Simulation summary

Within r2SCAN meta-GGA, an yttrium-for-zirconium substitution (Y_Zr) (site 2 of 2) in ordered Hf0.25Zr0.75O2 in I-42m (Y doping level: 16.7%) is found to have a calculated largest energy gap near the Fermi level of 4.538 eV and a calculated energy of the lowest unoccupied state relative to the highest occupied state of 0.000 eV.